cubic perovskite barium stannate, geometry: r2SCAN-rVV10
functional: r²SCAN
remark: of the electrons alone, at long wavelengths
refractive index: 2.08
optical birefringence: 0.000
measured: refractive index = 2.07